Computed values

* hexagonal close-packed Li: PET-OMAD-S (machine-learned potential) elastic constant C44 4.72 GPa, Voigt-Reuss-Hill Poisson ratio ν_VRH 0.344, polycrystalline P-wave velocity 5.756 km s⁻¹, transverse sound velocity vt of the polycrystalline aggregate 2.810 km s⁻¹, Debye temperature from elastic wave velocities 344.7 K [experiment: Debye temperature 355 K (hcp, calorimetric, low-temperature limit); Li (Im-3m): longitudinal speed of sound 6.033 km/s; Li (cubic, Im-3m): Poisson's ratio 0.3734 (298 K); Li (β (bcc, A2), Im-3m): transverse speed of sound 2820 m/s]